{"formula": "tetragonal Mg3Zn2", "sg": "P42/mnm, No. 136", "xc": "r2SCAN", "average interband dielectric loss factor ε″ over the 800–2500 nm band": 68}
{"formula": "monoclinic Sc2RuSn2", "sg": "C2/m, No. 12", "xc": "r2SCAN", "average interband dielectric loss factor ε″ over the 800–2500 nm band": 30}
{"formula": "orthorhombic Pt2ZrGa", "sg": "Cmcm, No. 63", "xc": "r2SCAN", "average interband dielectric loss factor ε″ over the 800–2500 nm band": 17}
{"formula": "Hf3Ir3GaGe2", "sg": "P-62m", "xc": "r2SCAN", "average interband dielectric loss factor ε″ over the 800–2500 nm band": 18}
{"formula": "orthorhombic TiRh3Ga2", "sg": "Cmmm, No. 65", "xc": "r2SCAN", "average interband dielectric loss factor ε″ over the 800–2500 nm band": 20}
{"formula": "Nb3GaSi", "sg": "Cmmm", "xc": "r2SCAN", "average interband dielectric loss factor ε″ over the 800–2500 nm band": 38}
{"formula": "Cu2O2F", "sg": "I4/mmm", "xc": "r2SCAN", "average interband dielectric loss factor ε″ over the 800–2500 nm band": 13}
{"formula": "monoclinic Sc2IrGe", "sg": "P21/m, No. 11", "xc": "r2SCAN", "average interband dielectric loss factor ε″ over the 800–2500 nm band": 24}
{"formula": "orthorhombic Sc2ZrNi4Si4", "sg": "Immm, No. 71", "xc": "r2SCAN", "average interband dielectric loss factor ε″ over the 800–2500 nm band": 27}
{"formula": "tetragonal Li3Sr2HgSb4", "sg": "P-4m2, No. 115", "xc": "r2SCAN+rVV10", "average interband dielectric loss factor ε″ over the 800–2500 nm band": 4.2}
{"formula": "tetragonal Ca2Ag3InGe4", "sg": "P-4m2, No. 115", "xc": "r2SCAN", "average interband dielectric loss factor ε″ over the 800–2500 nm band": 22}
{"formula": "tetragonal Zr2MnSi2", "sg": "P4/mbm, No. 127", "xc": "r2SCAN", "average interband dielectric loss factor ε″ over the 800–2500 nm band": 30}
{"formula": "orthorhombic V2Ru5As", "sg": "Pbam, No. 55", "xc": "r2SCAN", "average interband dielectric loss factor ε″ over the 800–2500 nm band": 46}
{"formula": "tetragonal SrIn3Al", "sg": "I4mm, No. 107", "xc": "r2SCAN", "average interband dielectric loss factor ε″ over the 800–2500 nm band": 24}
{"formula": "monoclinic Ti2NbPd8", "sg": "C2/m, No. 12", "xc": "r2SCAN", "average interband dielectric loss factor ε″ over the 800–2500 nm band": 38}
{"formula": "tetragonal LaPdAuSn2", "sg": "I-4m2, No. 119", "xc": "r2SCAN", "average interband dielectric loss factor ε″ over the 800–2500 nm band": 18}
{"formula": "hexagonal Sc3Ni2IrSn3", "sg": "P-62m, No. 189", "xc": "r2SCAN", "average interband dielectric loss factor ε″ over the 800–2500 nm band": 14}
{"formula": "monoclinic La2Ru2Ga", "sg": "C2/c, No. 15", "xc": "r2SCAN", "average interband dielectric loss factor ε″ over the 800–2500 nm band": 34}
{"formula": "rhombohedral Sc8P3Te4Se", "sg": "R-3m, No. 166", "xc": "r2SCAN", "average interband dielectric loss factor ε″ over the 800–2500 nm band": 8.2}
{"formula": "tetragonal CaTaIr", "sg": "P4/nmm, No. 129", "xc": "r2SCAN", "average interband dielectric loss factor ε″ over the 800–2500 nm band": 13}
{"formula": "tetragonal CrMnCo2", "sg": "P4/mmm, No. 123", "xc": "r2SCAN", "average interband dielectric loss factor ε″ over the 800–2500 nm band": 42}
{"formula": "YAlSi", "sg": "P-6m2", "xc": "r2SCAN", "average interband dielectric loss factor ε″ over the 800–2500 nm band": 41}
{"formula": "tetragonal SrZn2SnGe", "sg": "I4mm, No. 107", "xc": "r2SCAN", "average interband dielectric loss factor ε″ over the 800–2500 nm band": 17}
{"formula": "SrAlSi", "sg": "P63/mmc", "xc": "r2SCAN", "average interband dielectric loss factor ε″ over the 800–2500 nm band": 8.2}